Calculated properties

hexagonal AlLaO<sub>3</sub> (#194) | DFT-PBE | energy relative to the I4/mcm structure 218.0 meV/atom